AlAs (space group F-43m), recoiling Al atom, bonded to 4 As, 144-atom cell at 0 K, kicked along [-1 -0.72 0.65], 11° from pointing at a bonded neighbour, on a line that passes 0.5 Å from the As atom 2.4 Å ahead, one trajectory after a recoil of 22.6 eV / r2SCAN molecular dynamics / kinetic energy of the primary knock-on atom at 405.6 fs 1.22 eV / kinetic energy of the primary knock-on atom at 611.2 fs 0.41 eV / kinetic energy of the primary knock-on atom at 913.08 fs 0.18 eV